First-principles data

crystal  space group  case  method  remark  net magnetic moment [μB/atom]  lab value
Cr2VTe4  C2/m  -  PBEsol  -  1.07  -
SrZrFe4  F-43m  under an applied pressure of 4 GPa  PBE  doubtful  1.21  -
NiPtF6  R-3  -  PBE+U  -  0.25  saturation moment per atom 0.136 μB (LiSbF6 type, 4.2 K, magnetization vs 1/H)
VSSe  P3m1  lattice parameters set to MoSSe values  PBE+D3(BJ)  -  0.28  -
Cu2MnPbTe4  I-42m  under an applied pressure of 4 GPa  PBEsol  -  0.45  -
Ni3PbTeO8  Fdd2  -  r²SCAN  -  0.00  -
FeN  Fm-3m  -  HSE06  not the ground state  2.16  -
LaMn2Si2  I4/mmm  under biaxial strain of -3% in the (001) plane  PBEsol  -  0.64  unstrained LaMn2Si2 (ThCr2Si2 type, I4/mmm): saturation moment per atom 0.616 μB (powder, 4.2 K, at 20 kOe, Faraday method)
ScAu2MnO4  P-3m1  -  r²SCAN  -  0.50  -
Co2PtAl  Pmmm  under biaxial strain of -1.6% in the (100) plane  PBE  -  0.63  -
SbVSe4  -  2D form, -1.6% in-plane uniaxial strain perpendicular to the shortest lattice vector  PBEsol  -  0.02  -
MnHgS2  P-4m2  -  PBE  not the ground state  1.25  -